First-principles data

- first transition state in the aqueous cleavage of the Hf-O bond of Hf(OH)3-OY(OH)2(H2O) (a cluster model of doped or mixed HfO2) by HF, 3 further explicit waters, etchant at 1 mol/L, a path on which the metal first binds the new group; at this point: Hf-F forms: ωB97M-V/SMD//B3LYP-D4 Hf(central)–O(leaving) Wiberg index 0.52, IAO-derived charge of the hafnium center 1.76 e, IAO-derived partial atomic charge on the O being displaced -0.82 e, Hf-F WBO (bond being formed) 0.08
- tetragonal zirconium(IV) silicate [#141], vacancy on the O sublattice (V(O)), charge -1, spin 1/2, about Cs symmetry, nucleus: O with 1 Si at 1.61 Å and 2 Zr at 2.21 to 2.26 Å, 2.26 Å from the atom with the most spin: hybrid DFT (HSE06) ¹⁷O A-tensor eigenvalue of smallest magnitude 2.04 MHz, intermediate-magnitude principal value of the ¹⁷O hyperfine tensor 5.13 MHz, oxygen-17 hyperfine interaction tensor eigenvalue farthest from zero 5.49 MHz, core-polarization contribution to the ¹⁷O isotropic hyperfine coupling constant 0.22 MHz
- gas-phase dissociative ionization e⁻ + GeHMe2Cl → GeHMe2 + Cl⁺ + 2 e⁻: CCSD(T)//ωB97X-D3(BJ) (remark: not checked against measurements) 0 K thermochemical limit for the reaction 17.28 eV
- CH₂CCH* fragmentation step giving CH₂C* + CH* on an Ir(111) slab: rev-vdW-DF2 (remark: not checked against measurements) ΔE_r (each adsorbed species calculated separately) -0.63 eV